Simulation summary

With LDA, we obtain for SnCdSeTe in P6₃mc, no. 186 a computed bandgap of 0.2 eV.
Calculations on C₄Te₆ in P2₁/c, no. 14 with rVV10 (remark: doubtful) yield a computed bandgap of 0.4 eV.
With HSE06, we obtain for MgHg₄SeTe₄ in R3m, no. 160 (at the lattice parameters of MgCd₄SeTe₄) a computed bandgap of 0.0 eV.
With EV93, we obtain for MgCdZn₂O₄ in Cmmm, no. 65 a computed bandgap of 1.2 eV.